First-principles data

Calculations on Ti2SiGe (C2/m) (+2% biaxial strain in the (001) plane) with PBEsol (remark: doubtful) yield a mean magnitude of the group velocity on the Fermi surface of 3.601 10⁵ m/s.
Calculations on ordered Sn₀.₅Ge₀.₅ (No. 12) with PBE (remark: doubtful) yield a mean magnitude of the group velocity on the Fermi surface of 8.417 10⁵ m/s.